Calculated properties

r2SCAN+rVV10 run on Zn3Sr in C2/m, No. 12, (100) facet, 6.1 Å film finished: γ_surf = 0.77 J/m²
HSE06 hybrid DFT run on InPt2SrSb in P2_1/m, No. 11, (010) facet, 6.8 Å film (remark: doubtful: it includes the strain energy of another functional's geometry) finished: γ_surf = 0.87 J/m²
BEEF-vdW run on Ni5RhTi6 in C2/m, No. 12, (100) facet, 6.4 Å film (remark: doubtful: it includes the strain energy of another functional's geometry) finished: γ_surf = 1.90 J/m²
TASK run on AgScAs2, (101)-cut slab, about 11 Å thick (on the ordered crystal's own axes), with Pd for the outermost Ag finished: electron work function = 3.30 eV